DFT results

first transition state in the aqueous cleavage of the Al-As bond of AlCl2(H2O)-AsH2 (a cluster model of AlAs) by acid hydrolysis with H3O⁺, 3 further explicit waters, etchant at 1 mol/L, hydrolysis; at this point: H transfer by ωB97M-V/SMD//B3LYP-D4 -> bond order (Wiberg) of the Al–As linkage to the departing fragment 0.75, charge of the central Al in Knizia's intrinsic atomic orbital scheme 1.05 e, charge of the departing As atom in the intrinsic atomic orbital basis 0.02 e